DFT results

1. AlMe2Cl adsorbed on bare anatase TiO2(101), undissociated, 0.86 molecules/nm²: RPA+rSE@PBEsol//r2SCAN+rVV10 (remark: not checked against measurements; counts from the monomer, though the vapour can be largely dimers) E_slab+ads − E_slab − E_ads,free -2.36 eV
2. CO on amorphous SiO₂ carrying OSiMe3 and OH at 2.1 and 2.1 per nm², respectively, undissociated, 0.69 molecules/nm²: rev-vdW-DF2//r2SCAN+rVV10 (remark: not checked against measurements; one small patch, and a learned potential made the glass; the surface is metastable, as it has a lower form; at best metastable, as a reacted form is lower in r2SCAN+rVV10) E_slab+ads − E_slab − E_ads,free -0.17 eV
3. SiF₂ adsorbate on Mo(321): RPBE//rev-vdW-DF2 (remark: the same calculation in rev-vdW-DF2 missed its lab check) chemisorption or physisorption energy (negative if bound) -2.39 eV, formation energy relative to HF(g), SiH₄(g) and H₂(g) -3.27 eV
4. SiHMe3 adsorbed on β-Si3N4(0001) with 6.0 F and 6.0 NH per nm², undissociated, 0.67 molecules/nm²: HSE06-D3//r2SCAN+rVV10 (remark: not checked against measurements) E_slab+ads − E_slab − E_ads,free -0.63 eV
5. As(OEt)3 adsorbed on bare Cu(111), undissociated, 0.67 molecules/nm²: r2SCAN+rVV10 (remark: this method missed its lab check; at best metastable, as a reacted form is lower in r2SCAN+rVV10) E_slab+ads − E_slab − E_ads,free -1.67 eV
6. HF on a 2×2 GaAs(100) surface terminated in As dimers, one H per dimer, undissociated, 0.78 molecules/nm²: rev-vdW-DF2//r2SCAN+rVV10 (remark: not checked against measurements) E_slab+ads − E_slab − E_ads,free -0.26 eV
7. O₂ adsorbate on Ru(101̄1): RPBE//rev-vdW-DF2 (remark: the same calculation in rev-vdW-DF2 missed its lab check; some starts fell apart, so it may be short-lived) chemisorption or physisorption energy (negative if bound) -1.76 eV, E_form using H₂O gas and H₂ gas as references 2.96 eV
8. Ru(EtCp)2 adsorbed on bare InP(110), undissociated, 0.68 molecules/nm²: ωB97M-V//r2SCAN+rVV10 (remark: the same calculation in r2SCAN+rVV10 missed its lab check) E_slab+ads − E_slab − E_ads,free -1.14 eV
9. disilazane adsorbed on hydroxylated α-Al2O3(0001), with 15.3 bridging OH per nm², undissociated, 0.73 molecules/nm²: RPBE-D3//r2SCAN+rVV10 (remark: not checked against measurements) E_slab+ads − E_slab − E_ads,free -0.81 eV
10. SiH3OC(CH3)(CHC(CH3)(O)) adsorbed on Pt(111): r2SCAN+rVV10//rev-vdW-DF2 (remark: the same calculation in rev-vdW-DF2 missed its lab check; a lower, chelated state may have been missed) chemisorption or physisorption energy (negative if bound) -1.61 eV, energy of formation from CH₄(g), H₂O(g), SiH₄(g) and H₂(g) 4.22 eV
11. HCl adsorbed on Si(100)-(2×1) with one OH and one H per dimer, all OH on the same side of the row, undissociated, 0.85 molecules/nm²: RPBE-D3//r2SCAN+rVV10 (remark: not checked against measurements) E_slab+ads − E_slab − E_ads,free -0.44 eV
12. HfI₄ on an initially clean (100) surface of TiN, undissociated, 0.86 molecules/nm²: vdW-DF2 (remark: the same calculation in r2SCAN+rVV10 missed its lab check) E_slab+ads − E_slab − E_ads,free -2.56 eV
13. TaCl₅ adsorbed on the clean β-Ga₂O₃(010) surface, undissociated, 0.73 molecules/nm²: RPBE-D3//r2SCAN+rVV10 (remark: not checked against measurements; partly dissociated, with a bond stretched by over 18%; the surface is metastable, as it has a lower form; at best metastable, as a reacted form is lower in r2SCAN+rVV10) E_slab+ads − E_slab − E_ads,free -2.82 eV
14. BF3 adsorbed on bare W(110), coverage 0.88 per nm², intact: r2SCAN+rVV10 (remark: this method missed its lab check) E_slab+ads − E_slab − E_ads,free -0.92 eV
15. N₂ on Si-precovered (16.1 nm⁻²), Si-terminated CoSi₂(111), lateral cell area: 1.12 nm²: optB88-vdW//rev-vdW-DF2 (remark: the same calculation in rev-vdW-DF2 missed its lab check on clean surfaces) chemisorption or physisorption energy (negative if bound) -0.11 eV, change in adsorption energy relative to the clean surface (positive = weaker binding) 0.02 eV
16. SiH3(NiPr2) adsorbed on Ge(100)-(2×1), with one Cl on each dimer atom, coverage 0.78 per nm², intact: rev-vdW-DF2//r2SCAN+rVV10 (remark: not checked against measurements; at best metastable, as a reacted form is lower in r2SCAN+rVV10) E_slab+ads − E_slab − E_ads,free -0.40 eV